Simulation summary

[r²SCAN] ZrTa3N6 [Pmc21, orthorhombic], (130) surface: E_vac − EF = 4.2 eV
[r²SCAN] Nb2Pt [P42/mnm], (001) surface: E_vac − EF = 4.0 eV
[r²SCAN] NbAs [P-6m2], (11-21) surface: E_vac − EF = 4.0 eV
[r²SCAN] Hf8C4N [R-3m], (0001) surface: E_vac − EF = 4.6 eV
[r²SCAN+rVV10] Hf3Cu2 [P42/mnm, tetragonal], (101) surface: E_vac − EF = 4.1 eV
[r²SCAN] BaCu3Sb2 [C2/m, monoclinic], (201) surface: E_vac − EF = 3.5 eV
[LDA] Pd8Sn2As [P4/mmm, tetragonal], (001) surface: E_vac − EF = 5.5 eV
[r²SCAN] Fe2Co3Ge [Immm, orthorhombic], (001) surface: E_vac − EF = 4.7 eV
[r²SCAN] NbNiAs [Pnma], (101) surface, no spin: E_vac − EF = 4.7 eV
[r²SCAN] ZrTaNi6 [Pmma, orthorhombic], (001) surface, spin-restricted: E_vac − EF = 4.7 eV
[r²SCAN+rVV10] Pt2CuSn4 [R-3m, rhombohedral], (0001) surface: E_vac − EF = 4.1 eV
[LDA] ScZnGa2 [P4/mmm, tetragonal], (101) surface: E_vac − EF = 4.2 eV
[r²SCAN] LaMgAl4 [P6/mmm, hexagonal], (0001) surface: E_vac − EF = 3.8 eV
[r²SCAN] Ta2W [I4/mmm], (102) surface: E_vac − EF = 4.4 eV
[r²SCAN+rVV10] Sb3Se4 [R-3m, rhombohedral], (0001) surface: E_vac − EF = 4.6 eV
[r²SCAN] Hf2ZnN [Cmcm, orthorhombic], (021) surface: E_vac − EF = 3.9 eV
[r²SCAN] TiAs [P63/mmc], (10-12) surface: E_vac − EF = 3.6 eV
[r²SCAN] ThNi2Al3 [P6/mmm, hexagonal], (11-20) surface, spin-restricted: E_vac − EF = 4.1 eV
[r²SCAN+rVV10] GeAsTe2 [P4/mmm], (113) surface: E_vac − EF = 4.6 eV
[r²SCAN] MnNi4Zn3 [R-3m, rhombohedral], (01-18) surface: E_vac − EF = 4.7 eV
[r²SCAN] Zr2Ti3Os [R-3m, rhombohedral], (02-21) surface: E_vac − EF = 3.8 eV
[r²SCAN] YPt2In [P63/mmc], (10-12) surface: E_vac − EF = 3.8 eV
[r²SCAN] Zr3Zn [I4/mmm], (101) surface: E_vac − EF = 3.8 eV
[r²SCAN] Zr2Zn [I4/mmm, tetragonal], (107) surface: E_vac − EF = 3.7 eV